First-principles data

magnesium silver fluoride (Mg2AgF5) (space group Cmcm, No. 63) was studied in r²SCAN+D3(BJ), where its electron effective mass equals 0.57 m_e.
Within DFT (PBEsol), ordered Ba0.5Sr0.5Zr0.5Ti0.5O3 (space group F-43m, No. 216) is found to have an electron effective mass of 0.58 m_e.
Within TASK, CaCdPH (space group P63mc, No. 186) (+2% biaxial strain parallel to (0001)) (remark: doubtful) is found to have an electron effective mass of 0.47 m_e.
calcium platinum oxide (Ca2PtO4) (space group Cmmm, No. 65) was studied in HSE06 hybrid DFT, where its electron effective mass equals 1.11 m_e.
ordered Cs0.5K0.5IO3 (space group Pm, No. 6) was studied in vdW-DF-cx, where its electron effective mass equals 0.61 m_e.
ZrMnIrGe (space group F-43m) was studied in r2SCAN meta-GGA (remark: doubtful), where its electron effective mass equals 1.95 m_e.
Within DFT (PBEsol), AgSeO3 (space group P21/m, No. 11) (remark: doubtful) is found to have an electron effective mass of 2.67 m_e.
Within optB88-vdW, GaBN2 (space group R3m) is found to have an electron effective mass of 0.45 m_e.
ZrGeO4 (space group Cmmm) was studied in LDA (VWN), where its electron effective mass equals 0.36 m_e.
yttrium scandium gallium nitride (YSc2Ga3N6) (space group Cm, No. 8) was studied in r2SCAN meta-GGA, where its electron effective mass equals 0.45 m_e.
Within rVV10, C2H6Cl5SeTa (space group Cmc21, No. 36) (2 GPa) (remark: doubtful) is found to have an electron effective mass of 3.41 m_e.
Within non-SCC DFTB+LJ (tight binding), C9H5N (space group P-1, No. 2) (2 GPa) (remark: doubtful) is found to have an electron effective mass of 8.97 m_e.
sodium rhodium sulfide (NaRhS2) (space group P-3m1, No. 164) was studied in DFT-LDA, where its electron effective mass equals 0.35 m_e.
Sr2GeO4 (strontium orthogermanate) (space group Fddd, No. 70) (uniaxial [100] strain of +1.6%, laterally clamped) was studied in r2SCAN meta-GGA, where its electron effective mass equals 0.40 m_e.
ordered GeZnS1.5Te0.5 (space group Cm, No. 8) (in the Ge2Sn2S3Te lattice) was studied in DFT (PBEsol), where its electron effective mass equals 0.25 m_e.
Within rev-vdW-DF2, zirconium platinum selenide (ZrPt2Se6) (space group C2/m, No. 12) (+2.4% biaxial strain parallel to (001)) (remark: doubtful: the gap is so narrow that the bands may be inverted) is found to have an electron effective mass of 0.54 m_e.
Ga2ScB2N5 (space group R3m, No. 160) was studied in DFT (PBEsol), where its electron effective mass equals 3.44 m_e.
Within r2SCAN meta-GGA, ordered AuAlTe0.25Se1.75 (space group Pm, No. 6) is found to have an electron effective mass of 0.40 m_e.
SnBi2HfO6 (space group R3) was studied in mBJ, where its electron effective mass equals 0.73 m_e.
Within r2SCAN meta-GGA, In6WO12 (space group R-3) is found to have an electron effective mass of 0.27 m_e.
Within PBEsol+D3(BJ), GeS2 (germanium disulfide) (space group P42/nmc, No. 137) (remark: doubtful: it relaxed to a cell whose proportions differ from the given one's by over 8%) is found to have an electron effective mass of 0.20 m_e.
tin mercury sulfide (SnHg3S4) (space group P-43m, No. 215) (+2% biaxial strain parallel to (001)) was studied in r²SCAN+SOC, where its electron effective mass equals 0.31 m_e.
Within TASK, BaGe7P12 (space group R-3, No. 148) is found to have an electron effective mass of 0.76 m_e.
Within r2SCAN meta-GGA, ordered PbHf0.5Ti0.5O3 (space group P4/mmm, No. 123) (remark: doubtful) is found to have an electron effective mass of 0.80 m_e.